{"compound": "YHfF₇", "space_group": "Ama2, #40", "method": "r²SCAN", "magnetic moment per atom [μB per atom]": 0.0}
{"compound": "BeIn₂Cl₄", "space_group": "P2₁, #4", "method": "GGA-PBE", "computed E_g [eV]": 3.2}